{"formula": "bare molybdenum(110)", "case": "reaction C5H7O2* + H2O → Hacac + OH* at a full inhibitor layer of acetylacetone (enol) (bound by Hacac → C5H7O2* + ½ H2; 3.3 per nm²), 1.54 nm² supercell", "xc": "rev-vdW-DF2//r2SCAN+rVV10", "remark": "r2SCAN+rVV10 missed its lab check on layers' densities and losses; the reference surface relaxed to a lower form", "E(adsorbed products) − E(separated reactants) [eV]": 0.19, "ΔEr for non-interacting reactants going to non-interacting products [eV]": 1.56, "net reaction energy with reactants and products at infinite separation and the surface annealed [eV]": 0.84, "byproduct desorption energy, E_des [eV]": 1.37}
{"formula": "amorphous Si3N4 with 4.3 F and 4.3 NH per nm²", "case": "etch step (*N)SiF3 + HCl(g) → *NH + SiClF3(g) (HCl breaking the last Si-N back bond; once the site has reacted with 2 HF), at the Si that starts bonded to F at 1.57, F at 1.57, F at 1.58 and N at 1.68 Å, whose 1.68 Å bond breaks, 1.16 nm² cell", "xc": "rev-vdW-DF2//r2SCAN+rVV10", "remark": "not checked against measurements; its edge-sharing tetrahedra may be unusually reactive; one patch of a glass that a learned potential made; one site of one small amorphous model; the reference surface relaxed to a lower form; the surface is metastable, as it has a lower form", "ΣE(isolated products) − ΣE(isolated reactants) [eV]": 0.10, "reaction energy from separated reactants to adsorbed products [eV]": -0.19, "energy required to desorb the volatile reaction product [eV]": 0.29}